First-principles data

| Formula | Space group | Method | Volume-normalised absorption cross-section of a small spherical particle in water over 400–700 nm [μm²/μm³] | Volume-normalised absorption cross-section of a small spherical particle in water over 700–1350 nm [μm²/μm³] |
|---|---|---|---|---|
| Y3Au4In2 | Amm2, No. 38 | r2SCAN | 17 | 5.3 |